compound & symmetry & system & experimental value & method & remark & surface energy σ [J/m²] \\
\hline
B1 YN & - & (110)-oriented surface, t$_{film}$ = 6.9 Å & - & TPSS & doubtful: it includes the strain energy of another functional's geometry & 2.2 \\
monoclinic HfLi$_{2}$O$_{3}$ & C2/m & (100)-oriented surface, t$_{film}$ = 18.7 Å & - & LDA & - & 0.7 \\
orthorhombic WV & Cmmm & (100)-oriented surface, t$_{film}$ = 6.2 Å & - & PET-OMAD-S (machine-learned potential) & - & 3.7 \\
TaNbC2 & C2/m & (010) surface, 6.3 Å film & - & SevenNet-l3i5 (machine-learned potential) & - & 2.5 \\
orthorhombic TaTiSi$_{4}$ & F222 & (110)-oriented surface, t$_{film}$ = 6.2 Å & - & r2SCAN & - & 2.6 \\
trigonal PtMnTe$_{2}$ & P$\bar{3}$m1 & (10$\bar{1}$0)-oriented surface, t$_{film}$ = 11.1 Å & - & PBE & - & 0.2 \\
WC & P63mc & (11-20) surface, 9.4 Å film & WC (P-6m2): mean surface energy = 2.8 J/m² & r2SCAN & - & 2.2 \\
cubic InP & F$\bar{4}$3m & (110)-oriented surface, t$_{film}$ = 10.4 Å & surface energy = 0.86 J/m² (single crystal, (110) face, indentation bend fracture) & PBE & doubtful: it includes the strain energy of another functional's geometry & 0.6 \\
orthorhombic AlCuNi$_{2}$ & Pmm2 & (110)-oriented surface, t$_{film}$ = 6.2 Å & - & EAM (force field) & - & 1.5 \\
low cristobalite (SiO$_{2}$) & - & (100)-oriented surface, t$_{film}$ = 10.1 Å & SiO2 (amorphous): mean surface energy = 0.27 J/m² (surface enthalpy) & Tersoff (force field) & - & 2.0 \\
InGaSb2 & P3m1 & (11-20) surface, 4.5 Å film & - & PBE & doubtful: it includes the strain energy of another functional's geometry & 0.3 \\
tetragonal Pt$_{2}$Si & - & (100)-oriented surface, t$_{film}$ = 9.8 Å & - & MACE-MPA-0 (machine-learned potential) & doubtful & 1.4 \\
trigonal Al$_{2}$CaSi$_{2}$ & P$\bar{3}$m1 & (11$\bar{2}$0)-oriented surface, t$_{film}$ = 6.2 Å & - & r2SCAN & doubtful: it includes the strain energy of another functional's geometry & 1.0 \\
CoAg & P-6m2 & (11-20) surface, 6.7 Å film & - & EAM (force field) & - & 1.3 \\
WMo5 & C2/m & (100) surface, 7.7 Å film & - & EAM (force field) & - & 2.5 \\
D024 HfPd3 & P63/mmc & (0001) surface, 7.0 Å film & - & PET-OMAD-S (machine-learned potential) & - & 1.7 \\
tetragonal NiCoFe & I4mm & (110)-oriented surface, t$_{film}$ = 5.2 Å & - & PBEsol & - & 2.8 \\
9R Li & R$\bar{3}$m & (11$\bar{2}$0)-oriented surface, t$_{film}$ = 6.1 Å & - & r2SCAN & doubtful: it includes the strain energy of another functional's geometry & 0.5 \\
orthorhombic MgSiN$_{2}$ & - & (100)-oriented surface, t$_{film}$ = 8.0 Å & - & CHGNet 0.3.0+D3(BJ) (machine-learned potential) & - & 2.0 \\
rhombohedral Ni$_{3}$Hf & R$\bar{3}$m & (0001)-oriented surface, t$_{film}$ = 12.7 Å & - & SevenNet-0 (machine-learned potential) & - & 1.8 \\
bcc Fe & Im$\bar{3}$m & (111)-oriented surface, t$_{film}$ = 4.0 Å & Fe (δ, Im-3m): mean surface energy = 2.22 J/m² (high temperature, printed temperature unit doubtful) & WC & doubtful: it includes the strain energy of another functional's geometry & 3.1 \\
theta-TaN & - & (11$\bar{2}$0)-oriented surface, t$_{film}$ = 13.3 Å & - & PET-OMat-S (machine-learned potential) & - & 2.6 \\
Zr3Ru3VSi2 & P-62m & (10-10) surface, 5.7 Å film & - & PBE & - & 2.5 \\
orthorhombic AlRe$_{2}$B$_{2}$ & Cmmm & (110)-oriented surface, t$_{film}$ = 8.8 Å & - & MACE-MPA-0 (machine-learned potential) & - & 2.6 \\
hexagonal HgK$_{2}$As & P6$_{3}$/mmc & (10$\bar{1}$0)-oriented surface, t$_{film}$ = 13.5 Å & - & PET-MAD-S 1.6 (machine-learned potential) & - & 0.1 \\
rhombohedral WVCN & R3m & (11$\bar{2}$0)-oriented surface, t$_{film}$ = 6.1 Å & - & PET-MAD-S 1.6 (machine-learned potential) & - & 2.3 \\
LiMgAs & P4/nmm & (100) surface, 11.8 Å film & - & PBE & doubtful: it includes the strain energy of another functional's geometry & 0.8 \\
orthorhombic WMo$_{3}$Si$_{8}$ & Immm & (010)-oriented surface, t$_{film}$ = 7.8 Å & - & PBEsol & - & 2.6 \\
β-Ga2Se3 & Cc & (010) surface, 17.5 Å film & - & PBEsol & - & 0.4 \\
monoclinic GeHfO$_{4}$ & P2$_{1}$/m & (010)-oriented surface, t$_{film}$ = 5.8 Å & - & PBE & doubtful: it includes the strain energy of another functional's geometry & 0.3 \\
bcc Hg & - & (001)-oriented surface, t$_{film}$ = 5.7 Å & - & WC & - & 0.3 \\
cubic Cu & Fm$\bar{3}$m & (311)-oriented surface, t$_{film}$ = 4.3 Å & Cu (Fm-3m): mean surface energy = 1.67 J/m² (solid-vapour, used for boundary data at 1065 C) & EAM (force field) & - & 1.5 \\